First-principles data

formula  symmetry  system  method  bulk elastic modulus [GPa]  lab value
TiSiC2  R3m  +0.75% biaxial strain in the (0001) plane  DFT (PBEsol)  182  -
BN  #216  -  DFT (PBE)  371  bulk modulus = 369 GPa (cubic)